Calculated properties

formula, symmetry, method, incompressibility [GPa]
orthorhombic Mo6Ta5Hf, Immm, r2SCAN meta-GGA, 224